Calculated properties

At the r²SCAN level, a neutral Si-on-Ru antisite in MgRuSi4 (magnesium ruthenium silicide) (Fmmm, No. 69) (cell size N_atoms = 24) shows a DOS near EF (about ±0.4 eV) of 0.328 states/eV per atom.
According to v2-sregTM, the (001) surface of Ti2NbPd8 (C2/m) (18.0 Å film) has a work function φ of 4.1 eV.
According to r²SCAN, HfMoZr6O16 (hafnium molybdenum zirconium oxide) (I222, No. 23) (remark: doubtful: two programs disagree under PBEsol) has a largest single-site spin moment (m_max) of 1.657 Bohr magnetons.
At the LDA level, a two-dimensional structure of Sn3S4Se2 (C2/m, No. 12) (layer count 1) shows a cleavage energy Ecl of 0.2 J/m².